Calculated properties

gaseous Ni(CO)3(py), name: tricarbonyl(pyridine)nickel | binary-encounter-Bethe (BEB) theory on Hartree-Fock orbitals with an ωB97M-V threshold (remark: not checked against measurements; its ionization threshold is unsure) | total cross section for ionization by electron impact at 8 eV 0.228 Å² | total cross section for ionization by electron impact at 10 eV 0.728 Å² | total cross section for ionization by electron impact at 12 eV 1.50 Å² | total cross section for ionization by electron impact at 15 eV 2.85 Å²
gaseous TaClBr3, name: tribromochlorotantalum | binary-encounter-Bethe (BEB) theory on G0W0 levels//ωB97X-D3(BJ) (remark: not checked against measurements) | total cross section for ionization by electron impact at 8 eV 0.0879 Å² | total cross section for ionization by electron impact at 10 eV 0.339 Å² | total cross section for ionization by electron impact at 12 eV 0.949 Å² | total cross section for ionization by electron impact at 15 eV 4.39 Å² | total cross section for ionization by electron impact at 20 eV 9.84 Å² | total cross section for ionization by electron impact at 30 eV 16.2 Å²
gaseous ZrCl2(OEt), name: dichloro(ethoxo)zirconium | binary-encounter-Bethe (BEB) theory on G0W0 levels//ωB97X-D3(BJ) (remark: not checked against measurements) | total cross section for ionization by electron impact at 8 eV 0.0894 Å² | total cross section for ionization by electron impact at 10 eV 0.380 Å² | total cross section for ionization by electron impact at 12 eV 0.787 Å² | total cross section for ionization by electron impact at 15 eV 3.23 Å² | total cross section for ionization by electron impact at 20 eV 7.61 Å² | total cross section for ionization by electron impact at 30 eV 13.5 Å²
gaseous MnCp(CO)2(NH3), name: amminedicarbonyl(cyclopentadienyl)manganese | binary-encounter-Bethe (BEB) theory on G0W0 levels//ωB97X-D3(BJ) (remark: not checked against measurements) | total cross section for ionization by electron impact at 8 eV 0.396 Å² | total cross section for ionization by electron impact at 10 eV 1.31 Å² | total cross section for ionization by electron impact at 12 eV 2.42 Å² | total cross section for ionization by electron impact at 15 eV 4.69 Å² | total cross section for ionization by electron impact at 20 eV 9.78 Å² | total cross section for ionization by electron impact at 30 eV 17.6 Å²
gaseous IrCp(C4H6), name: (butadiene)(cyclopentadienyl)iridium | binary-encounter-Bethe (BEB) theory on G0W0 levels//ωB97X-D3(BJ) (remark: not checked against measurements) | total cross section for ionization by electron impact at 8 eV 0.178 Å² | total cross section for ionization by electron impact at 10 eV 1.67 Å² | total cross section for ionization by electron impact at 12 eV 3.73 Å² | total cross section for ionization by electron impact at 15 eV 7.47 Å² | total cross section for ionization by electron impact at 20 eV 14.1 Å² | total cross section for ionization by electron impact at 30 eV 23.3 Å²
gaseous TiEtCl, name: chloro(ethyl)titanium | binary-encounter-Bethe (BEB) theory on G0W0 levels//ωB97X-D3(BJ) (remark: not checked against measurements) | total cross section for ionization by electron impact at 8 eV 0.0735 Å² | total cross section for ionization by electron impact at 10 eV 0.494 Å² | total cross section for ionization by electron impact at 12 eV 1.30 Å² | total cross section for ionization by electron impact at 15 eV 3.24 Å² | total cross section for ionization by electron impact at 20 eV 6.46 Å² | total cross section for ionization by electron impact at 30 eV 10.7 Å²
gaseous Mo(C2H4)(CO), name: carbonyl(ethylene)molybdenum | binary-encounter-Bethe (BEB) theory on Hartree-Fock orbitals with an ωB97M-V threshold (remark: not checked against measurements; a ground state's spin is unsure) | total cross section for ionization by electron impact at 8 eV 0.309 Å² | total cross section for ionization by electron impact at 10 eV 1.05 Å²
gaseous La(iPrCp), name: (isopropylcyclopentadienyl)lanthanum | binary-encounter-Bethe (BEB) theory on G0W0 levels//ωB97X-D3(BJ) (remark: not checked against measurements; a ground state's spin is unsure; spin-contaminated) | total cross section for ionization by electron impact at 8 eV 3.95 Å² | total cross section for ionization by electron impact at 10 eV 6.22 Å² | total cross section for ionization by electron impact at 12 eV 8.16 Å² | total cross section for ionization by electron impact at 15 eV 11.6 Å² | total cross section for ionization by electron impact at 20 eV 17.2 Å² | total cross section for ionization by electron impact at 30 eV 24.5 Å²
gaseous Ru(NMe2)3, name: tris(dimethylamido)ruthenium | binary-encounter-Bethe (BEB) theory on G0W0 levels//ωB97X-D3(BJ) (remark: not checked against measurements) | total cross section for ionization by electron impact at 8 eV 0.362 Å² | total cross section for ionization by electron impact at 10 eV 2.09 Å² | total cross section for ionization by electron impact at 12 eV 3.90 Å² | total cross section for ionization by electron impact at 15 eV 7.52 Å² | total cross section for ionization by electron impact at 20 eV 15.1 Å² | total cross section for ionization by electron impact at 30 eV 25.4 Å²
gaseous Mg(NEtMe)2, name: bis(ethylmethylamido)magnesium | binary-encounter-Bethe (BEB) theory on Hartree-Fock orbitals with an ωB97M-V threshold (remark: not checked against measurements) | total cross section for ionization by electron impact at 8 eV 0.203 Å² | total cross section for ionization by electron impact at 10 eV 0.988 Å² | total cross section for ionization by electron impact at 12 eV 1.87 Å² | total cross section for ionization by electron impact at 15 eV 3.90 Å² | total cross section for ionization by electron impact at 20 eV 8.89 Å² | total cross section for ionization by electron impact at 30 eV 16.3 Å²
gaseous Fe(PF3), name: (trifluorophosphine)iron | binary-encounter-Bethe (BEB) theory on G0W0 levels//ωB97X-D3(BJ) (remark: not checked against measurements; a ground state's spin is unsure) | total cross section for ionization by electron impact at 8 eV 0.389 Å² | total cross section for ionization by electron impact at 10 eV 1.00 Å² | total cross section for ionization by electron impact at 12 eV 1.64 Å² | total cross section for ionization by electron impact at 15 eV 2.52 Å² | total cross section for ionization by electron impact at 20 eV 4.05 Å² | total cross section for ionization by electron impact at 30 eV 6.84 Å²
gaseous Ti(OtBu)3, name: tris(tert-butoxo)titanium | binary-encounter-Bethe (BEB) theory on G0W0 levels//ωB97X-D3(BJ) (remark: not checked against measurements) | total cross section for ionization by electron impact at 8 eV 0.0877 Å² | total cross section for ionization by electron impact at 10 eV 0.297 Å² | total cross section for ionization by electron impact at 12 eV 1.46 Å² | total cross section for ionization by electron impact at 15 eV 5.56 Å² | total cross section for ionization by electron impact at 20 eV 15.5 Å² | total cross section for ionization by electron impact at 30 eV 29.9 Å²
gaseous HfEt(NMe2), name: (dimethylamido)(ethyl)hafnium | binary-encounter-Bethe (BEB) theory on G0W0 levels//ωB97X-D3(BJ) (remark: not checked against measurements; the spin-orbit correction may lower a closed shell slightly too much) | total cross section for ionization by electron impact at 8 eV 1.13 Å² | total cross section for ionization by electron impact at 10 eV 2.49 Å² | total cross section for ionization by electron impact at 12 eV 3.96 Å² | total cross section for ionization by electron impact at 15 eV 6.47 Å² | total cross section for ionization by electron impact at 20 eV 11.1 Å² | total cross section for ionization by electron impact at 30 eV 17.0 Å²
gaseous TiCl2(NEt2), name: dichloro(diethylamido)titanium | binary-encounter-Bethe (BEB) theory on Hartree-Fock orbitals with an ωB97M-V threshold (remark: not checked against measurements) | total cross section for ionization by electron impact at 8 eV 0.0132 Å² | total cross section for ionization by electron impact at 10 eV 0.180 Å²
gaseous Cu(PH3), name: (phosphine)copper | binary-encounter-Bethe (BEB) theory on G0W0 levels//ωB97X-D3(BJ) (remark: not checked against measurements) | total cross section for ionization by electron impact at 8 eV 0.901 Å² | total cross section for ionization by electron impact at 10 eV 1.65 Å² | total cross section for ionization by electron impact at 12 eV 2.44 Å² | total cross section for ionization by electron impact at 15 eV 3.54 Å² | total cross section for ionization by electron impact at 20 eV 5.48 Å² | total cross section for ionization by electron impact at 30 eV 7.90 Å²
gaseous Ti(C5Me5)(OMe)3, name: trimethoxo(pentamethylcyclopentadienyl)titanium | binary-encounter-Bethe (BEB) theory on G0W0 levels//ωB97X-D3(BJ) (remark: not checked against measurements) | total cross section for ionization by electron impact at 8 eV 0.0128 Å² | total cross section for ionization by electron impact at 10 eV 0.864 Å² | total cross section for ionization by electron impact at 12 eV 2.64 Å² | total cross section for ionization by electron impact at 15 eV 6.89 Å² | total cross section for ionization by electron impact at 20 eV 17.0 Å² | total cross section for ionization by electron impact at 30 eV 31.4 Å²
gaseous AlMe(OSiH3), name: methyl(siloxo)aluminium | binary-encounter-Bethe (BEB) theory on G0W0 levels//ωB97X-D3(BJ) (remark: not checked against measurements) | total cross section for ionization by electron impact at 8 eV 0.0296 Å² | total cross section for ionization by electron impact at 10 eV 0.363 Å² | total cross section for ionization by electron impact at 12 eV 0.784 Å² | total cross section for ionization by electron impact at 15 eV 2.26 Å² | total cross section for ionization by electron impact at 20 eV 5.26 Å² | total cross section for ionization by electron impact at 30 eV 9.18 Å²
gaseous HfCp2, name: bis(cyclopentadienyl)hafnium | binary-encounter-Bethe (BEB) theory on G0W0 levels//ωB97X-D3(BJ) (remark: not checked against measurements; a ground state's spin is unsure) | total cross section for ionization by electron impact at 8 eV 1.68 Å² | total cross section for ionization by electron impact at 10 eV 3.45 Å² | total cross section for ionization by electron impact at 12 eV 5.65 Å² | total cross section for ionization by electron impact at 15 eV 9.38 Å² | total cross section for ionization by electron impact at 20 eV 15.7 Å² | total cross section for ionization by electron impact at 30 eV 24.3 Å²
gaseous Cu(nacnac)(NH3), name: ammine(N,N'-dimethyl-2,4-pentanediiminato)copper | binary-encounter-Bethe (BEB) theory on G0W0 levels//ωB97X-D3(BJ) (remark: not checked against measurements) | total cross section for ionization by electron impact at 8 eV 0.850 Å² | total cross section for ionization by electron impact at 10 eV 2.09 Å² | total cross section for ionization by electron impact at 12 eV 3.66 Å² | total cross section for ionization by electron impact at 15 eV 6.98 Å² | total cross section for ionization by electron impact at 20 eV 13.7 Å² | total cross section for ionization by electron impact at 30 eV 23.5 Å²
gaseous Ni(MeCp), name: (methylcyclopentadienyl)nickel | binary-encounter-Bethe (BEB) theory on G0W0 levels//ωB97X-D3(BJ) (remark: not checked against measurements) | total cross section for ionization by electron impact at 8 eV 0.217 Å² | total cross section for ionization by electron impact at 10 eV 1.01 Å² | total cross section for ionization by electron impact at 12 eV 1.95 Å² | total cross section for ionization by electron impact at 15 eV 4.03 Å² | total cross section for ionization by electron impact at 20 eV 7.97 Å² | total cross section for ionization by electron impact at 30 eV 13.7 Å²
gaseous NiMe2(tmeda), name: dimethyl(tetramethylethylenediamine)nickel | binary-encounter-Bethe (BEB) theory on G0W0 levels//ωB97X-D3(BJ) (remark: not checked against measurements) | total cross section for ionization by electron impact at 8 eV 0.520 Å² | total cross section for ionization by electron impact at 10 eV 1.58 Å² | total cross section for ionization by electron impact at 12 eV 2.87 Å² | total cross section for ionization by electron impact at 15 eV 6.27 Å² | total cross section for ionization by electron impact at 20 eV 13.3 Å² | total cross section for ionization by electron impact at 30 eV 24.1 Å²
gaseous RhCp(CO)(PH3), name: carbonyl(cyclopentadienyl)(phosphine)rhodium | binary-encounter-Bethe (BEB) theory on G0W0 levels//ωB97X-D3(BJ) (remark: not checked against measurements) | total cross section for ionization by electron impact at 8 eV 0.291 Å² | total cross section for ionization by electron impact at 10 eV 1.40 Å² | total cross section for ionization by electron impact at 12 eV 3.02 Å² | total cross section for ionization by electron impact at 15 eV 5.96 Å² | total cross section for ionization by electron impact at 20 eV 11.7 Å² | total cross section for ionization by electron impact at 30 eV 19.9 Å²
gaseous Al(NEt2)2, name: bis(diethylamido)aluminium | binary-encounter-Bethe (BEB) theory on G0W0 levels//ωB97X-D3(BJ) (remark: not checked against measurements) | total cross section for ionization by electron impact at 8 eV 0.149 Å² | total cross section for ionization by electron impact at 10 eV 1.14 Å² | total cross section for ionization by electron impact at 12 eV 2.26 Å² | total cross section for ionization by electron impact at 15 eV 5.65 Å² | total cross section for ionization by electron impact at 20 eV 12.9 Å² | total cross section for ionization by electron impact at 30 eV 23.3 Å²
gaseous HfF(NMe2)2, name: bis(dimethylamido)fluorohafnium | binary-encounter-Bethe (BEB) theory on G0W0 levels//ωB97X-D3(BJ) (remark: not checked against measurements) | total cross section for ionization by electron impact at 8 eV 0.471 Å² | total cross section for ionization by electron impact at 10 eV 1.37 Å² | total cross section for ionization by electron impact at 12 eV 2.47 Å² | total cross section for ionization by electron impact at 15 eV 4.58 Å² | total cross section for ionization by electron impact at 20 eV 9.47 Å² | total cross section for ionization by electron impact at 30 eV 16.5 Å²